crystal  space group  theory  mean Bader charge on aluminum atoms [e]  mean Bader charge on silicon atoms [e]  mean Bader charge on sulfur atoms [e]
Al2SiS  I-42d  r2SCAN meta-GGA  2.02  -2.35  -1.70